Simulation summary

ilmenite NiTiO3 (R-3, rhombohedral)
functional: mTASK
remark: not the ground state
largest spin moment on one atom: 1.724 μB
measured: ordered moment = 2.2 μB (trigonal, for Ni, 4.2 K)

VTaO4 (P21/c), (001) surface, 10.0 Å film
functional: HSE
largest spin moment on one atom: 1.658 μB